Ag3NbSeTe3 [R3m], on the lattice of K3NbSeTe3; HSE06; calculated lowest direct band-gap energy E_dir: 1.669 eV
YCuSe2 [P2/m]; M05; calculated bandgap energy: 2.53 eV